amorphous In-Zn-O with In:Zn = 1:5, O atom (bonded to 4 Zn; 3.47 Å from the defect) at interstitial H (charge -1; as H on metal; nearest metals Zn at 1.7 Å, Zn at 1.7 Å, Zn at 1.9 Å, Zn at 3.1 Å and Zn at 3.2 Å); HSE06 on r²SCAN geometries (remark: such values missed their lab check; a learned potential made the glass; usually not the lowest form at this charge); ¹⁷O quadrupolar coupling constant C_Q 2.20 MHz
amorphous In-Ga-O with In:Ga = 1:1, O atom (bonded to 3 Ga; 2.98 Å from the defect) at interstitial H (charge +1; as a hydroxyl; nearest metals Ga at 2.5 Å, In at 2.6 Å, Ga at 2.6 Å, Ga at 2.7 Å and In at 2.8 Å); HSE06 on r²SCAN geometries (remark: such values missed their lab check; a learned potential made the glass; includes a lasting rearrangement of the glass); ¹⁷O quadrupolar coupling constant C_Q 5.61 MHz
amorphous In-Ga-Zn oxide (In:Ga:Zn = 3:1:1), O atom (bonded to 4 In; 3.08 Å from the defect) at interstitial H (charge +1; as a hydroxyl; nearest metals In at 2.6 Å, Ga at 2.7 Å, In at 2.7 Å, In at 2.8 Å and In at 2.8 Å); DFT-r2SCAN (remark: such values missed their lab check; a learned potential made the glass; the sign means little, as η is near 1); ¹⁷O quadrupolar coupling constant C_Q 1.30 MHz; EFG tensor asymmetry 0.91
amorphous Ga-Zn-O with Ga:Zn = 1:5, O atom (bonded to 4 Zn; 2.91 Å from the defect) at an O vacancy holding two H (charge +2; as one H on metal and a hydroxyl; the missing O was bonded to 4 Zn; nearest metals Zn at 1.9 Å, Zn at 2.0 Å, Zn at 2.4 Å, Zn at 2.7 Å and Zn at 3.5 Å); HSE06 on r²SCAN geometries (remark: such values missed their lab check; a learned potential made the glass; the sign means little, as η is near 1); ¹⁷O quadrupolar coupling constant C_Q -2.43 MHz
amorphous In-Zn-O with In:Zn = 1:3, O atom (neighbours Zn at 1.91 Å (which has 3 O), In at 2.11 Å (6 O), Zn at 2.13 Å (4 O), Zn at 2.18 Å (4 O); 2.73 Å from the defect) at an O vacancy (charge +2; the missing O was bonded to 4 Zn; nearest metals Zn at 1.5 Å, Zn at 1.9 Å, Zn at 2.8 Å, Zn at 2.9 Å and Zn at 3.0 Å); LAK on r²SCAN geometries (remark: such values missed their lab check; a learned potential made the glass; includes a lasting rearrangement of the glass); ¹⁷O quadrupolar coupling constant C_Q -1.73 MHz; EFG tensor asymmetry 0.89
amorphous In-Ga-Zn-O (In:Ga:Zn = 3:2:1), O atom (bonded to 2 In and 1 Ga; 2.81 Å from the defect) at interstitial H (charge -1; as a hydroxyl; nearest metals Ga at 2.5 Å, In at 2.7 Å, In at 2.9 Å, In at 2.9 Å and In at 3.0 Å); DFT-r2SCAN (remark: such values missed their lab check; a learned potential made the glass; it may ionize in a larger cell; metals trap two of the electrons, and in HSE06 such forms are almost never as stable as charge +1; includes a lasting rearrangement of the glass); ¹⁷O quadrupolar coupling constant C_Q 5.45 MHz; EFG tensor asymmetry 0.12
amorphous Ga-Zn-O with Ga:Zn = 2:1, O atom (bonded to 2 Ga and 2 Zn at 1.85 to 2.36 Å), quenched sample no. 3, free of defects; r²SCAN with semicore states (remark: such values missed their lab check; a learned potential made the glass); ¹⁷O quadrupolar coupling constant C_Q -4.23 MHz
amorphous Ga-Zn oxide (Ga:Zn = 1:1), O atom (bonded to 2 Ga and 1 Zn; 2.81 Å from the defect) at an O vacancy (charge +2; the missing O was bonded to 2 Ga and 1 Zn; nearest metals Ga at 2.0 Å, Ga at 2.1 Å, Zn at 2.1 Å, Ga at 2.2 Å and Ga at 3.2 Å); DFT-r2SCAN (remark: such values missed their lab check; a learned potential made the glass; includes a lasting rearrangement of the glass); ¹⁷O quadrupolar coupling constant C_Q 5.19 MHz; EFG tensor asymmetry 0.81